Simulation summary

Formula & Symmetry & Functional & Result & expt. \\
\hline
Zr$_{3}$GeO$_{8}$ & I-42m, #121 & r2SCAN & D$_{calc}$ 5.96 g/cm³; energy relative to competing phases 2 meV per atom; cohesion energy 6.89 eV/atom & - \\
Hg$_{3}$Te$_{2}$Cl$_{2}$ & I2$_{1}$3, #199 & r2SCAN+rVV10 & D$_{calc}$ 7.63 g/cm³; energy relative to competing phases -58 meV per atom; cohesion energy 1.96 eV/atom & density = 7.12 g/cm³ (powder) \\
stannite-type SnHgCu$_{2}$Te$_{4}$ & - & r2SCAN & D$_{calc}$ 6.57 g/cm³; cohesion energy 2.76 eV/atom; density of states at the Fermi level 0.03 per eV per atom & density = 6.81 g/cm³ (tetragonal, calculated from lattice parameters, X-ray diffraction) \\
Au2I3Br & P-1 & r2SCAN+rVV10 & D$_{calc}$ 6.76 g/cm³; energy relative to competing phases 32 meV per atom; cohesion energy 2.29 eV/atom & - \\
BiGeTe$_{3}$ & P-31m, #162 & r2SCAN+D4 & D$_{calc}$ 6.40 g/cm³; energy relative to competing phases -33 meV per atom & - \\
Pt$_{3}$Ge & I4/mcm, #140 & r2SCAN & D$_{calc}$ 17.88 g/cm³; energy relative to competing phases 13 meV per atom; cohesion energy 5.54 eV/atom; density of states at the Fermi level 0.17 per eV per atom & - \\
TmNiAl2 & Cmcm & r2SCAN & D$_{calc}$ 6.86 g/cm³; energy relative to competing phases -37 meV per atom; density of states at the Fermi level 0.39 per eV per atom & - \\
VHfSi & I4/mmm, #139 & r2SCAN & D$_{calc}$ 8.95 g/cm³; energy relative to competing phases 18 meV per atom; cohesion energy 6.00 eV/atom; density of states at the Fermi level 0.41 per eV per atom & - \\
NiV9O15 & P-1 & r2SCAN & D$_{calc}$ 5.08 g/cm³; energy relative to competing phases 28 meV per atom; cohesion energy 6.11 eV/atom; density of states at the Fermi level 0.37 per eV per atom & - \\
MnLiK$_{2}$H$_{6}$ & Fm-3m, #225 & r2SCAN & D$_{calc}$ 2.06 g/cm³; cohesion energy 2.25 eV/atom & - \\
Bi$_{2}$NiTi$_{4}$ & I4/mcm, #140 & r2SCAN & D$_{calc}$ 8.16 g/cm³; energy relative to competing phases -45 meV per atom; cohesion energy 4.33 eV/atom; density of states at the Fermi level 0.41 per eV per atom & - \\
MnLa$_{2}$H$_{6}$ & Fm-3m, #225 & r2SCAN & D$_{calc}$ 5.65 g/cm³; energy relative to competing phases 76 meV per atom; cohesion energy 3.32 eV/atom; density of states at the Fermi level 0.29 per eV per atom & - \\
RuLuSr$_{2}$O$_{6}$ double perovskite & - & r2SCAN & D$_{calc}$ 6.81 g/cm³; energy relative to competing phases -43 meV per atom; cohesion energy 5.87 eV/atom & - \\
Mn$_{4}$Cu$_{3}$BiO$_{12}$ & Im-3, #204 & r2SCAN & D$_{calc}$ 6.99 g/cm³; energy relative to competing phases 17 meV per atom; cohesion energy 4.61 eV/atom; density of states at the Fermi level 0.20 per eV per atom & - \\
VLiRb$_{2}$S$_{4}$ & Fddd, #70 & r2SCAN & D$_{calc}$ 2.63 g/cm³; energy relative to competing phases -20 meV per atom; cohesion energy 3.83 eV/atom & - \\
LiBH3 & C2/m & r2SCAN+rVV10 & D$_{calc}$ 0.97 g/cm³; energy relative to competing phases 6 meV per atom; cohesion energy 3.36 eV/atom & - \\
Fe$_{7}$Li$_{4}$O$_{12}$ & P2$_{1}$, #4 & r2SCAN+U & D$_{calc}$ 4.64 g/cm³; energy relative to competing phases 55 meV per atom & - \\
MnCoSi2 & P21 & PBEsol & D$_{calc}$ 6.51 g/cm³; energy relative to competing phases 31 meV per atom; density of states at the Fermi level 0.59 per eV per atom & - \\
CsBaF3 & R3c & r2SCAN+rVV10 & D$_{calc}$ 4.50 g/cm³; energy relative to competing phases 72 meV per atom; cohesion energy 4.76 eV/atom & - \\
FeCaLiN$_{2}$ & C2/m, #12 & r2SCAN & D$_{calc}$ 3.17 g/cm³; cohesion energy 4.24 eV/atom & - \\
Na3PS4 & I-43m & r2SCAN+rVV10 & D$_{calc}$ 2.29 g/cm³; energy relative to competing phases 6 meV per atom; cohesion energy 3.46 eV/atom & density = 2.2 g/cm³ (cubic, approximate value) \\
CaTeO3 & P21 & r2SCAN & D$_{calc}$ 4.17 g/cm³; energy relative to competing phases 16 meV per atom; cohesion energy 4.69 eV/atom & - \\
Mg3ZnO4 & Pm-3m & r2SCAN & D$_{calc}$ 4.48 g/cm³; energy relative to competing phases 23 meV per atom; cohesion energy 4.86 eV/atom & - \\
Ag3SbO4 & P-3m1 & r2SCAN & D$_{calc}$ 6.65 g/cm³; energy relative to competing phases 158 meV per atom; cohesion energy 3.43 eV/atom & - \\